DFT results

Q: What does DFT (r2SCAN) give for Br4InNa2Tl (space group #10)?
A: The mh* (harmonic average over directions) is 0.843 m₀.

Task: estimate the DFT (r2SCAN) result for ordered In0.2Ga0.4Al0.4N (space group #8) (remark: doubtful).
Answer: mh* (harmonic average over directions) 0.967 m₀

Task: estimate the DFT (r2SCAN) result for F6KLiPd (space group #149) (remark: doubtful).
Answer: mh* (harmonic average over directions) 6.931 m₀

Task: estimate the r2SCAN+D4 result for AlKO4Si (space group #82).
Answer: mh* (harmonic average over directions) 2.460 m₀

Task: estimate the DFT (PBEsol) result for ordered Cd0.5Zn1.5SnO4 (space group #166) (remark: doubtful: the gap is so narrow that the bands may be inverted).
Answer: mh* (harmonic average over directions) 1.509 m₀

Q: What does LDA (VWN) give for La4O4TeS (space group Cmmm)?
A: The mh* (harmonic average over directions) is 0.667 m₀.

Q: What does DFT (LDA) give for ordered Mg0.5Hg0.25Zn0.25S (space group #156)?
A: The mh* (harmonic average over directions) is 0.413 m₀.

Task: estimate the DFT (r2SCAN) result for YCd2BiO6 (space group R3).
Answer: mh* (harmonic average over directions) 3.446 m₀

Q: What does DFT (PBEsol) give for Al3BAs2P2 (space group Fmm2)?
A: The mh* (harmonic average over directions) is 0.281 m₀, the max. Γ phonon freq. (computed cell) is 620.2 cm-1, the E_mix (ref. B2AsP and Al2AsP, both P-4m2) is 97.39 meV atom⁻¹, the isotropic shear modulus μ (Hill approximation) is 53.64 GPa, the Hill-averaged Young's modulus is 134.8 GPa and the Hill-averaged Poisson ratio is 0.257.

Q: What does DFT (PBEsol) give for Ge3N8Zr3 (space group #166)?
A: The mh* (harmonic average over directions) is 0.670 m₀, the isotropic shear modulus μ (Hill approximation) is 75.89 GPa, the Hill-averaged Young's modulus is 202.7 GPa, the single-crystal elastic constant C11 is 318.2 GPa and the single-crystal elastic constant C12 is 151.8 GPa.

Q: What does DFT (r2SCAN) give for TlAlCl2F4 (space group C2/m) (remark: doubtful)?
A: The mh* (harmonic average over directions) is 1.202 m₀.

Q: What does DFT (LDA) give for BiF5K2O (space group #107) (remark: doubtful)?
A: The mh* (harmonic average over directions) is 3.357 m₀.

Q: What does DFT (r2SCAN) give for In2PS6Sb (space group #31)?
A: The mh* (harmonic average over directions) is 1.606 m₀.

Q: What does DFT (PBEsol) give for Be2CdHgS4 (space group I-4)?
A: The mh* (harmonic average over directions) is 0.504 m₀, the isotropic shear modulus μ (Hill approximation) is 34.43 GPa, the Hill-averaged Young's modulus is 89.90 GPa, the single-crystal elastic constant C11 is 114.3 GPa and the single-crystal elastic constant C12 is 64.75 GPa.

Q: What does DFT (PBEsol) give for ordered ZnS0.25Se0.25Te0.5 (space group #156)?
A: The mh* (harmonic average over directions) is 0.230 m₀, the isotropic shear modulus μ (Hill approximation) is 25.87 GPa, the Hill-averaged Young's modulus is 67.54 GPa, the single-crystal elastic constant C11 is 93.43 GPa and the single-crystal elastic constant C12 is 42.04 GPa.

Task: estimate the MS1 result for Cd2InBiO6 (space group R3).
Answer: mh* (harmonic average over directions) 1.872 m₀